Cd3Zn2Te5 in I-4m2
functional: PET-OMAD-S (machine-learned potential)
Voigt–Reuss–Hill shear modulus: 17.22 GPa
Young's modulus E in the Hill approximation: 45.49 GPa
elastic constant C11: 68.42 GPa
elastic constant C12: 22.04 GPa
elastic constant C13: 35.83 GPa
elastic constant C33: 57.78 GPa

trigonal ruthenium disulfide (RuS2) in P-3m1, trigonal
functional: rev-vdW-DF2
density of electronic states g(E) within roughly 0.2 eV on either side of the Fermi level: 1.331 states/eV per atom
avg. Fermi velocity v_F: 2.262 10⁵ m/s
relative energy (pyrite phase = 0): 400.5 meV atom⁻¹

monoclinic ZrPtS4 in P2/m, monoclinic, [001] axis strained uniaxially by -0.5%
functional: rSCAN
effective mass of electrons: 0.45 m₀

orthorhombic RhNiAl2 in Pmma, orthorhombic
functional: r²SCAN-L
remark: doubtful: it includes the strain energy of another functional's geometry
formation energy: -0.8 eV per atom

cubic NiRhPdGa in F-43m, cubic, under biaxial strain of -2% in the (001) plane
functional: TM
magnetization M: 0.2 μB/atom

monoclinic Sr2BiSbO6 in C2/m, monoclinic
functional: PBEsol
static k value: 29

hexagonal YZnIn in P-6m2, hexagonal
functional: vdW-DF3-opt1
remark: doubtful: it includes the strain energy of another functional's geometry
formation energy: -0.5 eV per atom

monoclinic Sr2ZrTiO6 in C2/m, monoclinic
functional: HSE06
remark: doubtful
direction-averaged hole mass m_h (harmonic mean): 1.801 m₀